First-principles data

| crystal | system | functional | remark | d$_{min}$(Ga_ads-Ru_surf) [Å] |
|---|---|---|---|---|
| GaEt3 adsorbed on bare Ru(0001) | adsorbed as the whole molecule, 0.99 per square nanometre | rev-vdW-DF2 | at best metastable, as a reacted form is lower in r2SCAN+rVV10 | 2.62 |